Pb3O4 in Pbam, (210) surface | r²SCAN | surface formation energy 0.3 J/m2
orthorhombic Ba-In-Sn compound Ba3In2Sn2 in Immm | r²SCAN | ρ 5.42 g/cm³ | energy relative to competing phases 18 meV/atom | cohesive energy 3.24 eV atom⁻¹ | DOS(E_F) 0.35 per eV per atom
(010) double perovskite lanthanum magnesium titanate surface | r²SCAN (remark: with the H2O and NH3 split) | adsorption energy difference (H2O minus NH3) at a metal or metalloid cation site -0.80 eV
triclinic Ba7BiO16 in P1 | PBE0 | V/N 17 Å3/atom